Simulation summary

As₃Sc₄ (space group P4/nmm, No. 129), (110) face by r2SCAN+rVV10 => work function 3.31 eV
Sr2O2(O2) (space group C2/m), (001) surface by DFT (r2SCAN) (remark: perhaps lowered by a distortion) => surface formation energy 0.11 J m-2
MnRu₇Si₈ (space group R3, No. 146) by DFT (r2SCAN) => shear modulus 105 GPa, E 270 GPa
Cs₂GaO₄Tl (space group I4̄, No. 82) by DFT (r2SCAN) => mass density 6.31 g/cm^3, energy relative to competing phases 17 meV/atom, cohesive energy (E_coh) 3.72 eV per atom